Within PBE+D3(BJ), SnVS2Se2 (P3m1) ((0001) biaxial strain, ε = +0.75%) is found to have a lattice constant a of 3.559 Å, a lattice constant c of 11.73 Å, a density of 5.056 g/cm³, a mean distance to the nearest neighbour of 2.540 Å, a shortest distance from Sn to its first shell of neighbours of 2.551 Å and a longest distance from Sn to its first shell of neighbours of 2.554 Å.

Cd4ZnSe4Te (R3m) (-2% uniaxial strain along [0001]) was studied in PBE, where its lattice constant a equals 4.402 Å, its lattice constant c equals 52.79 Å, its density equals 5.390 g/cm³, its mean distance to the nearest neighbour equals 2.632 Å, its shortest distance from Cd to its first shell of neighbours equals 2.654 Å and its longest distance from Cd to its first shell of neighbours equals 2.828 Å.